DFT results

1. Si(001) with an overlayer of SiO2, Si atom (bonded to 3 O at 1.62 to 1.63 Å and 1 Si at 2.48 Å; 1.2 Å from the defect's centre; 4.9 Å into the amorphous SiO2 from the interface) at an O vacancy (charge 0; 3.9 Å into the amorphous SiO2 from the interface) in a stack: HSE06 ΔSCF (remark: atoms' shifts narrowly missed their lab check; one small model of the interface; the frozen core made Si's shifts 12% too large in test molecules; includes this model's interface dipole) core-level Si 2p binding-energy shift (relative to the mean line inside the Si without the defect) 3.42 eV